Computed values

Calculations on one O₂ molecule on isolated monolayer h-BN perforated by a ten-atom, two-ring pore with 8 edge atoms each passivated by one H (the relaxed defect's two sides differ, and one is called the upper, chemisorbed) with r2SCAN+rVV10 (remark: bonds of the sheet break open; the molecule pulls one of the sheet's atoms from its place; one such state, which may not be the lowest) yield a O-O bond length in the molecule of 1.455 Å, a largest displacement of an atom of the sheet of 2.06 Å and a net spin moment of 0.00 μB.